Computed values

| compound | space group | system | functional | remark | result |
|---|---|---|---|---|---|
| antifluorite Li6CoO4 | - | Cd_Li defect (site 2 of 2), 1 out of 24 | v2-sregTM | - | net spin moment of the cell 11 μB; largest spin moment on one atom 2.515 μB |
| WTi3O8 | C2/m, no. 12 | - | r2SCAN meta-GGA | - | lattice constant a 9.316 Å; lattice constant b 5.919 Å; lattice constant c 4.654 Å |
| Cs5CuSb2 | R-3m | - | MVS | - | calculated band gap 1.53 eV |
| ordered NaGaS0.5Se1.5 | C2, no. 5 | neutral V_Ga defect, 48-atom cell, chemical potentials of the pure elements | DFT-LDA | doubtful: it includes the strain energy of another functional's geometry | formation energy 3.72 eV |
| BFN | Fm-3m, no. 225 | - | CHGNet 0.3.0 (machine-learned potential) | not the ground state | longitudinal speed of sound in a polycrystal 5.701 km/s; transverse speed of sound in a polycrystal 2.952 km/s; elastic Debye temperature 409.4 K |
| ScRuCoP2 | I-4m2, no. 119 | (100) surface, film thickness 3.8 Å | HSE06 hybrid DFT | - | calculated band gap 0.00 eV |
| FeCoNi2Pt4 | I4/mmm | - | DFT (PBEsol) | - | bulk modulus 249 GPa |
| Mo2Ir3B5 | Imm2 | neutral Ir vacancy (4-fold site), 50-atom cell | r2SCAN+SOC | - | density of states within about 0.4 eV of the Fermi level 0.345 states/eV per atom |
| ilmenite magnesium metatitanate | - | (10-11) surface, film thickness 16.7 Å | DFT (PBEsol) | - | ionization potential 6.23 eV |
| CaMg5InGa | C2/c, no. 15 | - | rMS-RPBEl | - | density of states within about 0.4 eV of the Fermi level 0.349 states/eV per atom |
| AgCo2NiF8 | Cmmm | - | PBEsol+DMFT | not the ground state | largest lasting moment of a d shell in the paramagnet 2.911 μB; largest instantaneous moment of a d shell 2.926 μB |
| ordered InP0.4As0.2Sb0.4 | F222, no. 22 | Ge_In defect (next to 4 Sb), 1 out of 15 | HSE06 hybrid DFT | doubtful: it includes the strain energy of another functional's geometry | substitution energy 1.25 eV |